Simulation summary

formula	space group	case	theory	remark	result	experiment
zinc-blende aluminum nitride	-	(111) biaxial strain, ε = +2%	r2SCAN meta-GGA	-	energy relative to the unstrained cell 13.10 meV/atom; mean in-plane stress, positive in tension 9.719 GPa	-
C6 Cr1 Ta5	C2/m	-	optB88-vdW	-	theoretical band gap 0.0 eV	-
Al7Mo	Pm-3	-	PET-MAD-S 1.6 (machine-learned potential)	-	longitudinal speed of sound in a polycrystal 7.255 km/s; transverse speed of sound in a polycrystal 4.099 km/s; elastic Debye temperature 542.0 K	-
Mg3ZnO4	R-3m	-	DFT (PBE)	-	lowest optical phonon at the zone centre (negative if imaginary) 118.0 cm⁻¹	-
C5 Ta3 W2	C2/m	using the Ta₃Nb₂C₅ cell parameters	r2SCAN meta-GGA	-	density of states within about 0.2 eV of the Fermi level 0.355 states/eV per atom	-
Co1 Fe1 Pt1	P3m1	-	MACE-MPA-0 (machine-learned potential)	-	bulk modulus 190 GPa	-
Cd8 S7 Se1	P3m1	-	DFT-LDA	-	density 5.174 g/cm³; mean distance to the nearest neighbour 2.495 Å; lattice constant a 4.086 Å; lattice constant c 26.70 Å; mean distance from the Cd site to its 4 nearest neighbours 2.503 Å	-
rhombohedral barium titanate	-	-	r2SCAN meta-GGA	-	theoretical smallest direct gap 3.092 eV	BaTiO3 (P4mm): smallest direct gap 3.05 eV (298 K, optical absorption)
W2S3Se	P3m1	-	DFT-LDA	-	volume 18 Å³ per atom	-
inverse spinel magnesium gallate	Imma	uniaxially strained by -0.8% along [010]	r2SCAN meta-GGA	doubtful	hole mass (harmonic mean over directions) 0.964 m_e	-
Mo2Se3Te	P3m1	-1.5% uniaxial strain along [11-20]	DFT-LDA	-	energy relative to the unstrained cell 2.584 meV/atom; uniaxial stress, positive in tension -2.700 GPa	-
Ba2TiSnO6	Pmm2	-1.5% biaxial strain in the (001) plane	DFT (PBE)	-	lattice constant a 4.036 Å; lattice constant b 8.018 Å; lattice constant c 4.239 Å; density 6.502 g/cm³; mean distance to the nearest neighbour 2.133 Å; shortest distance from Ti to its first shell of neighbours 1.815 Å	-
Si7 Sn1	Amm2	(001) biaxial strain, ε = -1%	DFT (PBEsol)	-	theoretical band gap 0.0 eV	-
BeMg2S2Se	P3m1	-	MACE-MPA-0 (machine-learned potential)	without LO-TO splitting	highest zone-center phonon frequency 553 cm⁻¹	-
Co1 Ru1	P3m1	(0001) biaxial strain, ε = -2%	DFT (PBEsol)	-	density of states within about 0.2 eV of the Fermi level 1.086 states/eV per atom; spin polarisation near the Fermi level 1.57 %; largest spin moment on one atom 1.407 μB; energy relative to the unstrained cell 19.10 meV/atom; mean in-plane stress, positive in tension -13.32 GPa	-
GaSiGe2	P1	P1 order with 50% unlike pairs	MACE-MPA-0 (machine-learned potential)	-	formation energy 0.2 eV per atom	-
Si4 W1 Zr1	F222	-	DFT (PBEsol)	-	density of states at the Fermi level 0.285 states/eV per atom	-
S3 Se1 Zn4	Pm	-	DFT (PBEsol)	-	theoretical smallest direct gap 1.757 eV	-
Cl6 Lu1 Sc1	R3	-	revPBE	doubtful: it includes the strain energy of another functional's geometry	formation energy -2.2 eV per atom	-
SrLaGaO4	I4mm	-0.5% biaxial strain in the (100) plane	DFT (PBEsol)	-	static dielectric constant 31	unstrained SrLaGaO4 (tetragonal, I4/mmm): static permittivity 22 (approximate)
Rb2Ca2AsSb	P4mm	+1% biaxial strain in the (001) plane	DFT-LDA	-	energy relative to the unstrained cell 0.807 meV/atom; mean in-plane stress, positive in tension 0.359 GPa	-
Nb3 O8 Ta1	C222	+2.25% [100]/[001] shear strain	revTPSS	-	density of states within about 0.4 eV of the Fermi level 0.194 states/eV per atom	-
Nb1 O8 Ti1 V2	Pmmm	external pressure of 5 GPa	DFT (PBEsol)	-	net magnetic moment 0.2 μB per atom	-
Ge1 Mn1 Ni3 O7	P6₃	-	r2SCAN meta-GGA	-	net magnetic moment 0.0 μB per atom	-